Computed values

(21-32) twin boundary of hexagonal close-packed Zr / r2SCAN (remark: not checked against measurements) / ideal work of cleavage of the bulk crystal on the GB planes 3.66 J m-2
Σ59 (553)[1-10] symmetric tilt grain boundary in diamond-cubic Si / r2SCAN (remark: not checked against measurements) / ideal work of cleavage of the bulk crystal on the GB planes 3.35 J m-2